DFT results

Within r2SCAN+U, VP2O7 in No. 43 is found to have a mean net atomic charge of V from Bader analysis of 2.20 e, a mean net atomic charge of P from Bader analysis of 3.90 e and a mean net atomic charge of O from Bader analysis of -1.43 e.
Mg8Pd in No. 139 was studied in r2SCAN, where its mean net atomic charge of Pd from Bader analysis equals -4.57 e.
Within r2SCAN, Cu2MnS3 in No. 12 is found to have a mean net atomic charge of Cu from Bader analysis of 0.56 e, a mean net atomic charge of Mn from Bader analysis of 1.28 e and a mean net atomic charge of S from Bader analysis of -0.80 e.
low-temperature 2H-barium manganite was studied in r2SCAN+U, where its mean net atomic charge of Ba from Bader analysis equals 1.65 e, its mean net atomic charge of Mn from Bader analysis equals 1.91 e and its mean net atomic charge of O from Bader analysis equals -1.18 e.